Within N12, a (110)-oriented film of ScZrPtPd (approximately 9 Å thick, with Ni on the outermost Pd sites) is found to have an electronic density of states near the Fermi level (within about 0.2 eV) of 0.856 states/eV per atom.